Calculated properties

Formula	Symmetry	Case	Functional	Cell volume per atom [Å3/atom]
In3GaAsSb3	R3m	-	DFT-PBEsol	31.5
Ti2Rh	I4/mmm	-1% uniaxial strain along [001]	hybrid DFT (HSE06)	15.0